Simulation summary

formula & theory & remark & ε(0) \\
\hline
amorphous Ta75Zr19Nb6 oxide & DFT (r2SCAN) & a learned potential made the glass & 19.2 \\
amorphous Sc₀.₄₄La₀.₃₁Zr₀.₁₉Al₀.₀₆O₁.₅₉₅ & DFT (r2SCAN) & a learned potential made the glass & 21.6 \\
amorphous Hf₀.₈₉Zr₀.₁₁O₂ & DFT (r2SCAN) & a learned potential made the glass & 19.4 \\
amorphous HfSrOxNy (Hf:Sr = 50:50, O:N = 62:38) & DFT (r2SCAN) & a learned potential made the glass & 15.7 \\
amorphous AlYSiOxNy (Al:Y:Si = 34:34:32, O:N = 69:31) & DFT (r2SCAN) & a learned potential made the glass & 12.0 \\
amorphous SiMgBOxNy (Si:Mg:B = 55:25:20, O:N = 45:55) & DFT (r2SCAN) & a learned potential made the glass & 7.48 \\
amorphous Al₀.₈₆La₀.₁₄O₁.₅ & DFT (r2SCAN) & a learned potential made the glass & 10.5 \\
amorphous In₀.₄Sn₀.₂₃Zn₀.₂₃W₀.₁₄O₁.₇₁ & DFT (r2SCAN) & a learned potential made the glass & 15.2 \\
amorphous Ge84Ba16 oxide & DFT (r2SCAN) & a learned potential made the glass & 8.81 \\
amorphous ZrLaAlSiOxNy (Zr:La:Al:Si = 64:16:12:8, O:N = 55:45) & DFT (r2SCAN) & a learned potential made the glass & 24.3 \\
amorphous Sn₀.₆₆Al₀.₂₁Si₀.₁₃O₁.₈₉₅ & DFT (r2SCAN) & a learned potential made the glass & 13.2 \\
amorphous Si₀.₇₈Mg₀.₂₂O₁.₇₈ & DFT (r2SCAN) & a learned potential made the glass & 4.68 \\